With optB86b-vdW, we obtain for a parallel GaSe homobilayer undergoing a sliding-induced stacking transition from AbbA BccB to AbbA CaaC (under a normal load of 1 GPa, stacking sequence read from the bottom, uppercase = anion) (remark: the same calculation in r2SCAN+rVV10 missed its lab check; sensitive to the choice of valence shells) a width of a shear domain wall (Frenkel-Kontorova model) of 3.32 nm.